{"formula": "one N2 molecule on free-standing monolayer h-BN with a four-atom hole (one N and its three neighbours) whose 6 rim atoms are replaced by O", "xc": "RPBE-D3(0) on r2SCAN+rVV10 geometries", "remark": "r2SCAN+rVV10 missed its lab check on the few such cases measured; partly strain, at r2SCAN+rVV10's lattice constant", "energy relative to the free gas (at the transition state for passing through) [eV]": 1.05, "barrier to pass through the sheet from its physisorption well [eV]": 1.18}
{"formula": "one O₂ molecule on free-standing nanoporous graphene (one C6 ring removed, 6 pore-edge C atoms replaced by O)", "xc": "rev-vdW-DF2 on r2SCAN+rVV10 geometries", "remark": "r2SCAN+rVV10 missed its lab check on the few such cases measured; partly strain, at r2SCAN+rVV10's lattice constant", "energy relative to the free gas (at the transition state for passing through) [eV]": 0.020, "barrier to pass through the sheet from its deepest physisorption well [eV]": 0.135, "barrier from its well within the opening to the highest point of its way through [eV]": 0.134}